First-principles data

1. Ge₆Ir₄La, thin (001)-oriented layer, roughly 9 angstroms thick, using the ordered phase's crystallographic axes, outermost germanium atoms replaced by lead: DFT (PBEsol) average nearest-neighbor distance 2.557 angstrom, thickness excluding van der Waals radii 9.053 angstrom, first-neighbor distance from a substitutional site to the film's host atoms 2.870 angstrom
2. rhombohedral Ir₃Ru(112̄0) [R3̄m], d_slab = 5.4 Å: r2SCAN meta-GGA average nearest-neighbor distance 2.535 angstrom, distance between the top and bottom atomic planes of the slab 3.727 angstrom, shortest interatomic distance d_min 2.522 angstrom
3. tetragonal PbSeSn₄Te₄(100) [I4/mmm], d_slab = 4.4 Å: r2SCAN meta-GGA average nearest-neighbor distance 2.931 angstrom, distance between the top and bottom atomic planes of the slab 4.160 angstrom, shortest interatomic distance d_min 2.836 angstrom
4. rhombohedral HfN₂Y(112̄0) [R3̄m], d_slab = 8.2 Å: r2SCAN meta-GGA average nearest-neighbor distance 2.203 angstrom, distance between the top and bottom atomic planes of the slab 6.886 angstrom, shortest interatomic distance d_min 2.112 angstrom
5. hexagonal Co₇Fe(112̄0) [P6̄m2], d_slab = 3.7 Å: r2SCAN meta-GGA average nearest-neighbor distance 2.340 angstrom, distance between the top and bottom atomic planes of the slab 2.511 angstrom, shortest interatomic distance d_min 2.286 angstrom
6. monoclinic Ca₂Ga₃Ni₂(100) [C2/m], d_slab = 4.5 Å: r2SCAN meta-GGA average nearest-neighbor distance 2.441 angstrom, distance between the top and bottom atomic planes of the slab 2.953 angstrom, shortest interatomic distance d_min 2.374 angstrom
7. trigonal Au₂CNV₄(101̄0) [P3̄m1], d_slab = 5.0 Å: r2SCAN meta-GGA (remark: doubtful) average nearest-neighbor distance 2.146 angstrom, distance between the top and bottom atomic planes of the slab 3.947 angstrom, shortest interatomic distance d_min 1.953 angstrom
8. orthorhombic AuV₅(100) [Cmmm], d_slab = 8.7 Å: r2SCAN meta-GGA average nearest-neighbor distance 2.500 angstrom, distance between the top and bottom atomic planes of the slab 6.915 angstrom, shortest interatomic distance d_min 2.458 angstrom
9. Bi2Se2Te [Immm], (100) surface, 12.7 Å film: r2SCAN meta-GGA average nearest-neighbor distance 2.728 angstrom, distance between the top and bottom atomic planes of the slab 11.50 angstrom, shortest interatomic distance d_min 2.639 angstrom
10. monoclinic Ni₂PdSn₄(001) [C2/m], d_slab = 15.2 Å: r2SCAN meta-GGA average nearest-neighbor distance 2.611 angstrom, distance between the top and bottom atomic planes of the slab 13.57 angstrom, shortest interatomic distance d_min 2.465 angstrom
11. tetragonal InNbTi₂(110) [P4/mmm], d_slab = 9.4 Å: r2SCAN meta-GGA average nearest-neighbor distance 2.765 angstrom, distance between the top and bottom atomic planes of the slab 7.463 angstrom, shortest interatomic distance d_min 2.684 angstrom
12. LaRh2P2 [P4/nmm], (100) surface, 6.2 Å film: r2SCAN meta-GGA average nearest-neighbor distance 2.467 angstrom, distance between the top and bottom atomic planes of the slab 4.563 angstrom, shortest interatomic distance d_min 2.278 angstrom
13. cubic Cs₂I₆Po(111) [Fm3̄m], d_slab = 20.3 Å: HSE06 hybrid DFT average nearest-neighbor distance 3.251 angstrom, distance between the top and bottom atomic planes of the slab 17.38 angstrom, shortest interatomic distance d_min 2.978 angstrom
14. monoclinic Ge₂SbTe₄(110) [C2/m], d_slab = 3.9 Å: r2SCAN meta-GGA average nearest-neighbor distance 2.778 angstrom, distance between the top and bottom atomic planes of the slab 2.591 angstrom, shortest interatomic distance d_min 2.728 angstrom
15. Pt [I4/mmm], (110) surface, 7.1 Å film: r2SCAN meta-GGA average nearest-neighbor distance 2.714 angstrom, distance between the top and bottom atomic planes of the slab 4.805 angstrom, shortest interatomic distance d_min 2.714 angstrom
16. rhombohedral In₂Te₃(0001) [R3̄c], d_slab = 13.3 Å: r2SCAN meta-GGA average nearest-neighbor distance 2.940 angstrom, distance between the top and bottom atomic planes of the slab 10.35 angstrom, shortest interatomic distance d_min 2.878 angstrom
17. rhombohedral Cr₆W₇(101̄1) [R3̄m], d_slab = 8.2 Å: r2SCAN meta-GGA average nearest-neighbor distance 2.400 angstrom, distance between the top and bottom atomic planes of the slab 7.210 angstrom, shortest interatomic distance d_min 1.986 angstrom
18. Mg4Pd5Au [P4/mmm], (110) surface, 6.8 Å film: r2SCAN meta-GGA average nearest-neighbor distance 2.664 angstrom, distance between the top and bottom atomic planes of the slab 4.764 angstrom, shortest interatomic distance d_min 2.601 angstrom
19. tetragonal MgPt₂Ti₂(100) [P4/mbm], d_slab = 11.3 Å: r2SCAN meta-GGA average nearest-neighbor distance 2.626 angstrom, distance between the top and bottom atomic planes of the slab 9.530 angstrom, shortest interatomic distance d_min 2.571 angstrom
20. tetragonal Ca₃Mg₄Sc(110) [P4/mmm], d_slab = 13.4 Å: r2SCAN meta-GGA average nearest-neighbor distance 3.250 angstrom, distance between the top and bottom atomic planes of the slab 11.27 angstrom, shortest interatomic distance d_min 2.997 angstrom
21. Sn2MnTe4 [C2/m], (100) surface, 20.3 Å film: DFT (PBEsol) average nearest-neighbor distance 2.798 angstrom, distance between the top and bottom atomic planes of the slab 18.88 angstrom, shortest interatomic distance d_min 2.673 angstrom
22. orthorhombic ordered Ba₀.₅Sr₀.₅Ge(010) [Pmc2₁], d_slab = 18.8 Å: r2SCAN meta-GGA average nearest-neighbor distance 2.947 angstrom, distance between the top and bottom atomic planes of the slab 17.71 angstrom, shortest interatomic distance d_min 2.599 angstrom
23. monoclinic Au₅Zn₂(100) [C2/c], d_slab = 12.7 Å: r2SCAN meta-GGA average nearest-neighbor distance 2.622 angstrom, distance between the top and bottom atomic planes of the slab 11.63 angstrom, shortest interatomic distance d_min 2.573 angstrom
24. LiBeAs [P63mc], (11-20) surface, 7.7 Å film: HSE06 hybrid DFT average nearest-neighbor distance 2.296 angstrom, distance between the top and bottom atomic planes of the slab 5.954 angstrom, shortest interatomic distance d_min 2.192 angstrom
25. ordered Sr₀.₅Ca₀.₅Ag, thin (110)-oriented layer, thickness ≈ 11 Å, Y substituted for the outermost Ca: DFT (PBEsol) average nearest-neighbor distance 3.018 angstrom, thickness excluding van der Waals radii 8.496 angstrom, first-neighbor distance from a substitutional site to the film's host atoms 2.883 angstrom
26. ScCuSe2, (110) film, about 11 Å thick (on the ordered crystal's own axes), with Te for the outermost Se: DFT (PBEsol) average nearest-neighbor distance 2.437 angstrom, thickness excluding van der Waals radii 10.93 angstrom, first-neighbor distance from a substitutional site to the film's host atoms 2.507 angstrom
27. rhombohedral Au₂Mg₄Ni(101̄0) [R3̄m], d_slab = 6.4 Å: r2SCAN meta-GGA average nearest-neighbor distance 2.635 angstrom, distance between the top and bottom atomic planes of the slab 5.323 angstrom, shortest interatomic distance d_min 2.480 angstrom
28. tetragonal Al₂SSi(110) [I4̄2d], d_slab = 15.7 Å: HSE06 hybrid DFT average nearest-neighbor distance 2.385 angstrom, distance between the top and bottom atomic planes of the slab 14.55 angstrom, shortest interatomic distance d_min 2.312 angstrom
29. L12 AlNi₃(311), d_slab = 5.3 Å: DFT (PBEsol) average nearest-neighbor distance 2.403 angstrom, distance between the top and bottom atomic planes of the slab 4.106 angstrom, shortest interatomic distance d_min 2.376 angstrom
30. hexagonal MnN₃Sr₃(0001) [P6₃/m], d_slab = 10.4 Å: DFT (PBEsol) average nearest-neighbor distance 2.084 angstrom, distance between the top and bottom atomic planes of the slab 7.747 angstrom, shortest interatomic distance d_min 1.679 angstrom
31. tetragonal NbO₅V(100) [P4/nmm], d_slab = 16.9 Å: HSE06 hybrid DFT average nearest-neighbor distance 1.709 angstrom, distance between the top and bottom atomic planes of the slab 16.15 angstrom, shortest interatomic distance d_min 1.565 angstrom
32. monoclinic Mo₆TaTi₂(001) [C2/m], d_slab = 8.2 Å: r2SCAN meta-GGA average nearest-neighbor distance 2.605 angstrom, distance between the top and bottom atomic planes of the slab 7.287 angstrom, shortest interatomic distance d_min 2.447 angstrom